formula  space group  system  functional  remark  result
Ag2ZnSnS4  I-42m  +0.75% biaxial strain in the (110) plane  optB88-vdW  -  energy relative to the unstrained cell 0.782 meV/atom; mean in-plane stress, positive in tension 0.711 GPa
SnSi$_3$  R3m, No. 160  under uniaxial strain of -1.5% in the [0001] direction  GGA-PBEsol  -  energy relative to the unstrained cell 2.359 meV/atom; uniaxial stress, positive in tension -2.155 GPa
HfZrSi$_2$O$_8$  I-4m2, No. 119  under biaxial strain of -4.5% in the (001) plane, other dimensions fixed  PET-OMAD-S (machine-learned potential)  -  energy relative to the unstrained cell 75.86 meV/atom; mean in-plane stress, positive in tension -28.42 GPa
WTiO$_4$  Cmmm, No. 65  under uniaxial strain of +2.25% in the [001] direction, other dimensions fixed  DFT-LDA  doubtful  energy relative to the unstrained cell 6.821 meV/atom
PtSSe  -  two-dimensional (2D) nanosheet, +1% equibiaxial in-plane strain  GFN1-xTB (tight binding)  -  energy relative to the unstrained cell 1.702 meV/atom; mean in-plane stress, positive in tension 0.701 N/m
WSi$_3$C$_4$  P3m1, No. 156  (0001) biaxial strain, ε = +2.25%  r2SCAN meta-GGA  doubtful  energy relative to the unstrained cell 17.73 meV/atom
shandite Ni$_3$Pb$_2$S$_2$  -  (0001) biaxial strain, ε = +1%  r2SCAN meta-GGA  -  energy relative to the unstrained cell 0.960 meV/atom; mean in-plane stress, positive in tension 0.994 GPa
PdSeS  Pca21  +1% biaxial strain in the (001) plane  rev-vdW-DF2  -  energy relative to the unstrained cell 1.677 meV/atom; mean in-plane stress, positive in tension 1.226 GPa
RbCaInP$_2$  P-4m2, No. 115  (001) biaxial strain, ε = -2.4%  MACE-MPA-0 (machine-learned potential)  -  energy relative to the unstrained cell 6.085 meV/atom; mean in-plane stress, positive in tension -1.271 GPa
2H-SiGe  -  (0001) biaxial strain, ε = +1%  PET-OMat-S (machine-learned potential)  -  energy relative to the unstrained cell 2.450 meV/atom; mean in-plane stress, positive in tension 1.756 GPa
B1 indium monoantimonide  -  under uniaxial strain of -0.5% in the [111] direction  r2SCAN meta-GGA  -  energy relative to the unstrained cell 0.004 meV/atom; uniaxial stress, positive in tension -0.051 GPa
cubic perovskite lanthanum aluminium oxide  -  under uniaxial strain of +2% in the [001] direction  GGA-PBE  -  energy relative to the unstrained cell 3.266 meV/atom; uniaxial stress, positive in tension 4.841 GPa
GeBiSbTe4  -  2D slab, +2% biaxial strain in its plane  HSE06 hybrid DFT  doubtful: it includes the strain energy of another functional's geometry  energy relative to the unstrained cell 13.64 meV/atom
FeCoNi$_2$B$_2$  Fmm2, No. 42  under uniaxial strain of -2.4% in the [010] direction  SevenNet-l3i5 (machine-learned potential)  -  energy relative to the unstrained cell 5.191 meV/atom; uniaxial stress, positive in tension -7.944 GPa
3C-carborundum  F-43m, No. 216  under biaxial strain of +1% in the (001) plane, other dimensions fixed  GGA-PBE  -  energy relative to the unstrained cell 3.216 meV/atom; mean in-plane stress, positive in tension 4.900 GPa
LiCaGaAs$_2$  P3m1, No. 156  (0001) biaxial strain, ε = -3.6%  SevenNet-l3i5+D3(BJ) (machine-learned potential)  -  energy relative to the unstrained cell 16.36 meV/atom; mean in-plane stress, positive in tension -3.791 GPa
MgZn4O5  P3m1  +1% uniaxial strain along [1-100]  rigid-ion Morse (force field)  -  energy relative to the unstrained cell 0.362 meV/atom; uniaxial stress, positive in tension 0.999 GPa
Al4SbAs3  P-43m  +1.5% uniaxial strain along [001]  GFN1-xTB (tight binding)  -  energy relative to the unstrained cell 0.719 meV/atom; uniaxial stress, positive in tension 0.697 GPa
CdI2-type magnesium dibromide  -  (0001) biaxial strain, ε = -1%  PBE+D3(BJ)  -  energy relative to the unstrained cell 1.359 meV/atom; mean in-plane stress, positive in tension -0.770 GPa
GeSi$_3$O$_8$  C2/m, No. 12  under uniaxial strain of +2% in the [001] direction, other dimensions fixed  rigid-ion Morse (force field)  -  energy relative to the unstrained cell 4.573 meV/atom; uniaxial stress, positive in tension 8.349 GPa
HfSSe  P3m1, No. 156  (0001) biaxial strain, ε = -3.6%  optB88-vdW  -  energy relative to the unstrained cell 31.86 meV/atom; mean in-plane stress, positive in tension -6.231 GPa
Ta$_2$VC$_3$  C2/c, No. 15  sheared by +3.38% between the [100] and [010] axes  PET-MAD-S 1.6 (machine-learned potential)  -  energy relative to the unstrained cell 4.963 meV/atom; shear stress 4.736 GPa
titanium(IV) oxide-B  -  under biaxial strain of +3% in the (001) plane, other dimensions fixed  SevenNet-l3i5 (machine-learned potential)  -  energy relative to the unstrained cell 25.76 meV/atom; mean in-plane stress, positive in tension 10.22 GPa
Mg$_2$ZnO$_3$  I4/mmm, No. 139  under uniaxial strain of -1.6% in the [100] direction  GGA-PBEsol  -  energy relative to the unstrained cell 2.203 meV/atom; uniaxial stress, positive in tension -4.639 GPa
orthorhombic tridymite (silicon(IV) oxide)  C222$_1$, No. 20  under biaxial strain of +1.5% in the (001) plane, other dimensions fixed  non-SCC DFTB (tight binding)  -  energy relative to the unstrained cell 1.477 meV/atom; mean in-plane stress, positive in tension 1.137 GPa
RbMnTe$_2$  I-4m2, No. 119  (001) biaxial strain, ε = -1.5%  PET-OMat-S (machine-learned potential)  -  energy relative to the unstrained cell 0.751 meV/atom; mean in-plane stress, positive in tension -0.216 GPa
cesium silicofluoride  Fm-3m, No. 225  under uniaxial strain of -2% in the [111] direction  DFT-LDA  -  energy relative to the unstrained cell 0.614 meV/atom; uniaxial stress, positive in tension -0.522 GPa
BaSrHf2O6  P4/mmm  +1.6% uniaxial strain along [100], other dimensions held  GGA-PBEsol  -  energy relative to the unstrained cell 3.576 meV/atom; uniaxial stress, positive in tension 5.271 GPa
TlSbPF  R3m, No. 160  under uniaxial strain of +1.5% in the [1-100] direction, other dimensions fixed  DFT-LDA  doubtful: it relaxed to a cell whose proportions differ from the given one's by over 8%  energy relative to the unstrained cell 1.535 meV/atom; uniaxial stress, positive in tension 1.480 GPa
anatase hafnium(IV) oxide  -  under biaxial strain of +1% in the (001) plane, other dimensions fixed  MACE-MPA-0+D3(BJ) (machine-learned potential)  -  energy relative to the unstrained cell 3.480 meV/atom; mean in-plane stress, positive in tension 3.880 GPa
TaNbP$_2$  Imm2, No. 44  under uniaxial strain of +0.5% in the [100] direction  MACE-MPA-0 (machine-learned potential)  -  energy relative to the unstrained cell 0.367 meV/atom; uniaxial stress, positive in tension 1.508 GPa
PdNi2  C2/c  -1.6% biaxial strain in the (010) plane  EAM (force field)  -  energy relative to the unstrained cell 5.223 meV/atom; mean in-plane stress, positive in tension -4.306 GPa